Computed values

Within PBEsol ΔSCF on HSE06 geometries, a Si atom (bonded to 4 N at 1.73 to 1.80 Å; 1.8 Å from the defect's centre; 1.2 Å into the amorphous Si3N4 from the interface at the N face (000-1) of Al0.25Ga0.75N) at an N dangling bond (backed by two Ga and one Al) (charge +1; 0.6 Å into the Al0.25Ga0.75N from the interface at the N face (000-1) of Al0.25Ga0.75N) in a stack of Si$_3$N$_4$/Al$_{0.25}$Ga$_{0.75}$N stack with interfaces on the polar Al$_{0.25}$Ga$_{0.75}$N faces (remark: atoms' shifts narrowly missed their lab check; one small model of the interface; the defect has rebonded away from its first site; the frozen core made Si's shifts 12% too large in test molecules) is found to have a ΔBE (Si 2p, same atom, with defect minus without) of 0.66 eV, a ΔE$_B$^initial(Si 2p) vs. the same atom without the defect of 0.71 eV and a Si 2p ΔBE, final-state part (with defect minus without, same atom) of -0.05 eV.

A Si atom (bonded to 4 O at 1.58 to 1.81 Å; 2.4 Å from the defect's centre; 4.5 Å into the amorphous SiO2 from the interface) at an O vacancy (charge +2; 2.9 Å into the amorphous SiO2 from the interface) in a stack of bilayer of a-Al$_2$O$_3$ on top of a-SiO$_2$ was studied in PBEsol ΔSCF on HSE06 geometries (remark: atoms' shifts narrowly missed their lab check; one small model of the interface; a final state kept from drawing electrons into an empty level; the frozen core made Si's shifts 12% too large in test molecules), where its Si 2p core-level shift with respect to the mean binding energy in the interior of a-SiO$_2$ without the defect equals 2.47 eV, its Si 2p ΔBE (initial-state part, ref. mean BE inside a-SiO$_2$ without the defect) equals 2.58 eV and its screening contribution to the Si 2p binding-energy shift with respect to the average inside the a-SiO$_2$ without the defect equals -0.11 eV.

Within HSE06 ΔSCF, a Si atom (bonded to 3 O at 1.62 to 1.65 Å and 1 Ga at 2.49 Å; 2.9 Å from the defect's centre; 1.7 Å into the amorphous SiO2 from the interface at the Ga face (0001) of GaN) at an O vacancy with added H (charge -1; 0.9 Å into the amorphous SiO2 from the interface at the Ga face (0001) of GaN) in a stack of SiO2 on the polar faces of GaN (remark: atoms' shifts narrowly missed their lab check; one small model of the interface; atoms move off their sites; the frozen core made Si's shifts 12% too large in test molecules) is found to have a ΔBE (Si 2p, same atom, with defect minus without) of -1.36 eV.

Within PBEsol ΔSCF on HSE06 geometries, a Si atom (bonded to 1 O at 1.62 Å and 3 Si at 2.32 to 2.34 Å; bonded to the added O; 3.2 Å into the Si from the interface) at interstitial O (charge 0; 2.0 Å into the Si from the interface) in a stack of Si(110)–SiO$_2$ interface (remark: atoms' shifts narrowly missed their lab check; one small model of the interface; the frozen core made Si's shifts 12% too large in test molecules) is found to have a ΔBE (Si 2p, same atom, with defect minus without) of 0.64 eV, a ΔE$_B$^initial(Si 2p) vs. the same atom without the defect of 0.36 eV and a Si 2p ΔBE, final-state part (with defect minus without, same atom) of 0.28 eV.

Within PBEsol ΔSCF on HSE06 geometries, a Si atom (bonded to 2 H at 1.48 to 1.49 Å, 1 O at 1.64 Å and 1 Ge at 2.39 Å; bonded to the added H; 0.1 Å into the amorphous SiO2 from the Si0.75Ge0.25/SiO2 interface at the channel's lower face) at interstitial H (charge +1; 1.4 Å into the amorphous SiO2 from the Si0.75Ge0.25/SiO2 interface at the channel's lower face) in a stack of HfO2/SiO2 on Si0.75Ge0.25(001) strained to Si (remark: atoms' shifts narrowly missed their lab check; one small model of the interface; the alloy is an ordered stand-in; not converged with the cell's size; the frozen core made Si's shifts 12% too large in test molecules; includes this model's interface dipole) is found to have a shift in the silicon 2p core-electron binding energy from its mean inside the pristine Si$_{0.75}$Ge$_{0.25}$ of 1.09 eV, an initial-state component of the Si 2p binding-energy shift, referenced to the average peak position inside the pristine Si$_{0.75}$Ge$_{0.25}$ of 0.54 eV and a Si 2p CLS, final-state term (zero at the mean line inside defect-free Si$_{0.75}$Ge$_{0.25}$) of 0.55 eV.

A Si atom (bonded to 4 O at 1.62 to 1.63 Å; 3.0 Å into the amorphous SiO2 from the electrode's outer plane) in a stack of amorphous SiO$_2$ layer contacted on both sides by Pt(111) was studied in PBEsol ΔSCF on r2SCAN geometries (remark: atoms' shifts narrowly missed their lab check; one small model of the interface; the stack has a lower, rebuilt form; the shift's zero is unsure by a few tenths of an eV; the frozen core made Si's shifts 12% too large in test molecules), where its Si 2p binding energy shift relative to the average in amorphous SiO$_2$ at 3 to 5.5 Å from the metal equals -0.36 eV, its initial-state contribution to the Si 2p core-level shift relative to the mean line in the amorphous SiO$_2$ at 3 to 5.5 Å from the metal equals 0.07 eV and its ΔBE(Si 2p) from final-state screening (vs. a-SiO$_2$ average at 3–5.5 Å from the metal) equals -0.43 eV.

A Si atom (bonded to 1 F at 1.60 Å, 1 O at 1.62 Å, 1 Si at 2.32 Å and 1 Ge at 2.37 Å; bonded to the added F; 0.5 Å into the Si0.5Ge0.5 from the Si0.5Ge0.5/SiO2 interface at the channel's lower face) at a Si dangling bond (backed by one Ge, one O and one Si) with added F (charge 0; 0.2 Å into the amorphous SiO2 from the Si0.5Ge0.5/SiO2 interface at the channel's lower face) in a stack of HfO$_2$/SiO$_2$ on strained Si$_{0.5}$Ge$_{0.5}$(001) lattice-matched in plane to Si was studied in HSE06 ΔSCF (remark: atoms' shifts narrowly missed their lab check; one small model of the interface; the alloy is an ordered stand-in; the frozen core made Si's shifts 12% too large in test molecules), where its ΔBE (Si 2p, same atom, with defect minus without) equals 0.84 eV.

Within r2SCAN ΔSCF, La on Zr's site next to Si on Hf's site in HfZrO4 (Pc) (polar orthorhombic phase, Hf and Zr in alternate (001) planes, charge -1, atom: Si with 4 O at 1.65 to 1.70 Å, part of the defect) (remark: such values missed their lab check; the frozen core may make Si's shifts 10 to 20% too large) is found to have a ΔE$_B$(Si 2p) relative to Si_Hf (q = 0) of -0.42 eV, an initial-state contribution to the Si 2p core-level shift relative to substitutional Si on the Hf site in charge state 0 of -0.37 eV and a final-state contribution to the Si 2p core-level shift relative to Si on the Hf site in charge state 0 of -0.05 eV.